Computed values

According to r²SCAN, BaSrAl2O5 (P4/mmm, tetragonal) has an in-plane strain for the best match to the Si(001) substrate without symmetry breaking of 1.0 %, a smallest commensurate supercell area on Si(001) with at most 2% strain of 15 Å², an ε_misfit for the best simple lattice match to Si(001) without symmetry breaking of 1.0 % and a misfit strain for the best simple lattice match to Si(001) of 1.0 %. At the r²SCAN level, AlOF (aluminum oxyfluoride) (I4/mmm, tetragonal) shows an in-plane strain for the best match to the Si(001) substrate without symmetry breaking of 5.1 %, a smallest commensurate supercell area on Si(001) with at most 2% strain of 133 Å², an ε_misfit for the best simple lattice match to Si(001) without symmetry breaking of 5.1 % and a misfit strain for the best simple lattice match to Si(001) of 5.1 %.